Computed values

According to PBE0-D3(BJ)//ωB97X-D3(BJ), the gas-phase bond fission of MgFCl yielding MgF + Cl (remark: not checked against measurements) has a bond dissociation energy (BDE) at 0 K of 4.60 eV. According to scalar-relativistic Hartree-Fock, the Ca + Rh system (two neutral atoms in free space) (lowest-energy electronic solution found, head-on encounter, energy as ECM) (remark: not checked against measurements) has a distance of closest approach at 3000 eV of 0.3982 angstrom. At the ωB97M-V/SMD//B3LYP-D4 with no outer waters level, the uncharged aqueous species [Au(C5H7O2)(H2O)] (linear, singlet, ligand bound by 1 C; ligand, in any protonation state: acetylacetonate) shows a HOMO energy of -9.191 eV, a lowest unoccupied molecular orbital (LUMO) energy (state may be diffuse) of 0.479 eV, a continuum solvation free energy ΔG_solv of -99.3 kJ mol⁻¹ and a total dipole μ_tot of 11.83 D. According to HSE06 ΔSCF on r2SCAN geometries, the Te_Si–N_Si complex in diamond cubic silicon in Fd-3m (charge +1, atom: Te with 3 Si at 2.57 Å and 1 N at 3.11 Å, part of the defect) (remark: such values missed their lab check, which had only other elements; one k-point can split like atoms by about 0.3 eV) has a Te 3d XPS chemical shift vs. Te on the Si site (q = +2) of -1.05 eV. According to DFT (r2SCAN), an O atom (bonded to 3 In and 1 Ga; 3.02 Å from the defect) at interstitial H (charge +1; as a hydroxyl; nearest metals Ga at 2.4 Å, Zn at 2.7 Å, In at 2.7 Å, Ga at 2.8 Å and In at 3.0 Å) in amorphous In-Ga-Zn oxide (In:Ga:Zn = 1:2:1) (remark: such values missed their lab check; a learned potential made the glass) has a ¹⁷O quadrupole coupling constant (C_Q) of 1.58 MHz and a η (EFG) of 0.19. At the r2SCAN ΔSCF on r2SCAN+rVV10 geometries level, an N atom (bonded to 3 C, and to Al of the surface) of intact adsorbed NMe3 on clean NiAl(110) slab (adsorbed at an areal density of 1.08/nm²) (remark: not checked against measurements; the hole is probably overscreened in this small cell) shows a core-level N 1s binding-energy shift (relative to N bonded to 3 C in gaseous NMe3, after adding the adsorbate-free surface's work function) of 0.53 eV and a final-state (screening) part of the N 1s shift (relative to N bonded to 3 C in gaseous NMe3, after adding the adsorbate-free surface's work function) of -2.42 eV. According to dielectric-dependent range-separated hybrid r2SCAN, an adatom of Sc on free-standing monolayer 2H-WS2 (remark: a charge is only barely stable; such values missed their lab check) has a charge-state transition level (-1/0) referenced to the VBM of 2.86 eV, a charge-state transition level (-1/0) under the CBM of 0.07 eV and a vacuum-referenced (0/-1) charge transition level of -3.57 eV. At the PBEsol (partly with r2SCAN force constants) + T-matrix and Boltzmann transport level, Ga_C in 3C-silicon carbide in F-43m (charge state +2, 3 unpaired electrons, free-carrier scattering neglected, defect concentration 1 × 10²⁰ cm⁻³) (remark: the same calculation in r2SCAN missed its lab check on dopants that give free carriers; the defect's scattering is probably a little low; leaves out scattering by the defect's spin or reorientation; may not be converged in the phonon mesh; from a small supercell, whose images affect the defect strongly) shows a lattice thermal conductivity at room temperature with defect scattering from force-constant changes only of 244 W/(m·K). According to binary-encounter-Bethe (BEB) theory on Hartree-Fock orbitals with an ωB97M-V threshold, gaseous Si(tBu)Cl2 (name: (tert-butyl)dichlorosilicon) (remark: not checked against measurements) has a Maxwellian-averaged ionization rate coefficient at an electron temperature of 2 eV of 4.7e-16 m³/s, a Maxwellian-averaged ionization rate coefficient at an electron temperature of 3 eV of 3.6e-15 m³/s, a Maxwellian-averaged ionization rate coefficient at an electron temperature of 5 eV of 2.4e-14 m³/s and a Maxwellian-averaged ionization rate coefficient at an electron temperature of 10 eV of 1.3e-13 m³/s. According to DFT (PBEsol), Al-for-Ti substitution in a monoclinic HfO2(001) stack with TiN(111) electrodes on both sides (first atomic layer on the electrode side of interface 1, site bound to 1 Hf, 3 N and 1 O, 6.3×10¹³ defects/cm²) (remark: one site in one model) has a net atomic charge of Al from Bader analysis of 1.39 e. According to DFT (r2SCAN), an O atom (bonded to 1 In and 2 Ga; 2.64 Å from the defect) at an O vacancy holding one H (charge -1; as H on metal; the missing O was bonded to 3 In and 1 Ga; nearest metals In at 2.0 Å, Ga at 2.1 Å, In at 2.2 Å, In at 2.4 Å and Ga at 3.2 Å) in non-crystalline In-Ga oxide of metal composition In:Ga = 1:1 (remark: not checked against measurements; a learned potential made the glass; it may ionize in a larger cell; metals trap two of the electrons, and in HSE06 such forms are almost never as stable as charge +1; without the cell's charged background, about 0.2 eV higher per unit of positive charge; with the core hole its sign may differ) has an initial-state O 1s core-level shift (CLS) from the mean O binding energy in the defect-free film of -0.10 eV and an initial-state ΔBE(O 1s) vs. the same atom without the defect of -0.08 eV. According to transition-state theory on r2SCAN+rVV10, the reaction Ru(EtCp)2 → C14H17Ru* + H* (by C-H scission, on the surface's metal atoms; Ru(EtCp)2 = bis(ethylcyclopentadienyl)ruthenium) at a full inhibitor layer of 1,3-dimethylimidazol-2-ylidene (bound by IMe → C5H7N2* + ½ H2; 3.4 per nm²) on TiN (100), bare (10 Pa gas pressure, 1.78 nm² cell) (remark: not checked against measurements; its electronic state is in doubt; with estimated vibrations) has an Arrhenius activation energy for reaction from the adsorbed state (250 °C) of 1.89 eV, a log10 of the prefactor of the reaction from the adsorbed state in s⁻¹ at 250 °C of 13.5 and a log10 k_fwd (k_fwd in s⁻¹, adsorbed reactant) at 250 °C of -4.7. At the r2SCAN+rVV10//rev-vdW-DF2 level, the decomposition of surface-bound CH3NC to surface-bound CH2NC and hydrogen adatom on Ir(111) (remark: not checked against measurements) shows a reaction energy for separately adsorbed reactants and products of 0.13 eV. According to r2SCAN+rVV10, H2S/Nb(110), clean surface (molecular adsorption, coverage 0.81 nm⁻²) (remark: this method missed its lab check; at best metastable, as a reacted form is lower in r2SCAN+rVV10) has a ΔE_ads (negative means binding) of -1.28 eV. According to a collision-limit estimate on ωB97M(2)//PBE0-D3(BJ), the gas-phase reaction Ga(NH2)3 → Ga(NH2)2 + NH2 (remark: not checked against measurements) has a log10 of an upper bound on the high-pressure rate constant in s⁻¹ at 200 °C of -23.0, a log10 of an upper bound on the high-pressure rate constant in s⁻¹ at 300 °C of -15.8 and a log10 of an upper bound on the high-pressure rate constant in s⁻¹ at 400 °C of -10.7. At the B2GP-PLYP-D3(BJ)//ωB97X-D3(BJ) level, the gas-phase ion-pair formation e⁻ + Al(allyl)Me2 → AlMe2⁺ + allyl⁻ + e⁻ (remark: not checked against measurements) shows a 0 K thermochemical limit for the reaction of 8.52 eV. According to hybrid DFT (HSE06), the V_O–N_O complex in alpha-alumina (in the lowest-energy configuration along its migration path) (remark: a rival form or path lies close; not checked against measurements) has a relaxation volume in charge state -1 with the Fermi level at the valence band maximum of 1.8 Å3 and a V_rel (q = -1, EF = CBM) of -6.5 Å3. According to DFT-LDA, P21/c ZrO2 with 12.5% of the cations replaced by Cr, charge-balanced by O vacancies at 3.12% site concentration (cell and ions relaxed to zero stress, single Zr28Cr4O62 SQS cell) (remark: not checked against measurements) has an energy relative to the polar o-phase (Pca2_1) of -45.7 meV per formula unit. At the HSE06//r2SCAN+rVV10 level, the removal of one surface atom as TiF4(g) on hydroxyl-terminated anatase TiO2(001) (4.7 μ1-OH nm⁻²) after HF adsorption at 6.2 nm⁻² (lateral cell area of 1.28 nm²) (remark: not checked against measurements; a rebuilt layer, which a real surface needn't reach; an upper bound) shows a lowest removal energy found among the sites, with any ligands supplied by the surface of 2.73 eV. According to PBEsol at r2SCAN's lattice, the O_i–Sn_Si complex in alpha-quartz silica in P3_221 (charge -2, C1 symmetry, atom: the defect's O, with 2 Si and 1 Sn as neighbours) has an ωE (stiffest axis, all other atoms clamped) of 680 1/cm. At the r2SCAN+rVV10 level, diffusion of the Al vacancy along the coincidence interface of NiAl(110) with two sheets of graphene (surface cell ratio 9:20, relative rotation 30°, residual graphene strain 0.8% / -1.2%) (remark: the same calculation in r2SCAN missed its lab check; an idealized interface) shows an energy of the defect at the boundary minus that of the same defect in bulk NiAl of 0.13 eV. At the DD-RSH-CAM level, Br on O's site in wurtzite ZnO in P63mc (remark: a further charge may be stable; this method missed its lab check) shows a highest stable defect charge state of 1 e and a lowest value of q among the stable charge states of 0.00 e. At the HSE06 on r2SCAN geometries level, an O atom (bonded to 3 In and 1 Zn at 2.00 to 2.29 Å) in amorphous mixed oxide of indium, gallium and zinc in the atomic proportions 3:1:1 (defect-free, melt-quenched sample 2) (remark: such values missed their lab check; a learned potential made the glass) shows a ¹⁷O quadrupole coupling constant (C_Q) of -2.25 MHz. At the ωB97X-D3(BJ) level, the gas-phase protolysis MoOCl3 + HI → MoOCl2I + HCl shows a first reactant's reacting Mo–Cl bond length of 2.24 angstrom, a Mayer bond order in reactant 1 of the Mo–Cl bond involved in the reaction of 1.09, a Mo partial charge in the first reactant (Hirshfeld scheme) of 0.76 e, a r(H-I) for the reacting bond of reactant 2 of 1.61 angstrom and a Mayer bond order in reactant 2 of the H–I bond involved in the reaction of 0.99. At the DFT (r2SCAN) level, wurtzite-structure AlN containing 16.7 at.% calcium and 16.7 at.% hafnium relative to total cations ((0001) thin film under -2% biaxial strain, one quasirandom Al32Ca8Hf8N48 supercell) (remark: the same calculation in r2SCAN+rVV10 missed its lab check) shows a piezoelectric coupling coefficient kt^2 of 5.0 %. According to RPBE + a wind-force scattering model, the migration of a lattice Al atom into a neighboring V_Al site in hexagonal Al5W in P6_322 (2.75 Å hop from Al 2b to Al 6g, jump vector (0.34, 0.34, 0.25) in fractional coordinates) (remark: the same calculation in r2SCAN missed its lab check; the calculated sign isn't robust; its sign is often wrong in transition metals) has an electromigration wind-force coefficient K, Z*_wind × ρ, with j parallel to the jump vector (negative = force in the direction of electron flow) of -17 uOhm cm. At the r2SCAN+rVV10//rev-vdW-DF2 level, Al(CH3)2BrCl adsorbed at the Al-terminated γ-TiAl(110) surface (remark: the same calculation in rev-vdW-DF2 missed its lab check; the slab's lower magnetic state isn't used) shows a formation energy w.r.t. Al(s) + HBr(g) + CH4(g) + HCl(g) + H2(g) of -2.53 eV. At the rev-vdW-DF2 level, splitting of chemisorbed (CH3)3CN into adsorbed CH3C(CH2)(CH3)N and a hydrogen adatom on Si-terminated Mo5Si3(110) (remark: the barrier may be too low, as DFT didn't follow the whole path) shows a transition-state C–H bond length for the bond being broken of 2.17 angstrom, a modulus of the imaginary harmonic frequency of the transition structure on a rigid slab of 129 1/cm, a net QTAIM charge on the adsorbate in the transition state of -1.89 e and a ZPE correction to the forward barrier of -0.13 eV. At the PBEsol + Boltzmann transport with a constant mean free path level, cubic ScRh3C in Pm-3m (structure optimized with r2SCAN) (remark: not checked against measurements; its Fermi surface is small, so slight doping could change this greatly) shows an orbital magnetoresistance with the field perpendicular to the current (three-axis average, field × mean free path = 100 T nm) of 3.7 %, an orbital magnetoresistance with the field perpendicular to the current (three-axis average, field × mean free path = 1000 T nm) of 120 %, a longitudinal orbital magnetoresistance Δρ/ρ at Bℓ = 100 T nm, averaged over three axes of 1.1 % and a longitudinal orbital magnetoresistance Δρ/ρ at Bℓ = 1000 T nm, averaged over three axes of 11 %. At the r2SCAN-D4//PBE0-D3(BJ) level, the gas-phase reaction AlH2(CH3CH(CH3)O) → AlH2(CH3) + CH3CHO (remark: the same calculation in ωB97M-V missed its lab check on main-group barriers; the saddle lies below the separated products) shows a single-step activation enthalpy at 298 K of 135.8 kJ mol⁻¹. According to rev-vdW-DF2 on r2SCAN+rVV10 geometries, the reaction Si-CH3 + H2O → Si-OH + CH4 of one molecule with one Si-CH3 bond in hydrogenated a-SiC containing 42 atom % H (Si40C44H60 supercell) (at one 1.88 Å bond picked for a low transition state, with the attacked Si bonded to 2 C and 2 Si, and the leaving C to 3 H and 1 Si at angles of 108°, 109° and 114° to the bond) (remark: the same calculation in r2SCAN+rVV10 missed its lab check on reaction energies; the glass is a bond-switching model) has an E(reacted glass) + E(gas-phase by-product) − E(pristine glass) − E(gas-phase reactant) of -1.22 eV. At the ωB97M-V/SMD//B3LYP-D4 level, Si-Si bond scission (Si cluster model: Si(SiH3)F2-SiH3, etchant: aqueous HO2⁻, O-O bond unbroken) (plus 3 explicit H2O, etchant conc. 1 M, proceeding associatively) (remark: this method missed its lab check; rough, as its top isn't a saddle) shows a Gibbs free energy of activation ΔG‡ at 25 °C for the greatest climb from the reactants or any previously reached minimum (whether or not on the path) of 69.4 kJ mol⁻¹, a decadic logarithm of the Eyring–Polanyi rate per bond in s⁻¹ at 25 °C with etchant at 1 mol dm⁻³ of 0.6 and a common logarithm of the per-bond second-order rate constant k2 in L mol⁻¹ s⁻¹ (Eyring theory, 25 °C, infinite dilution) of 9.6.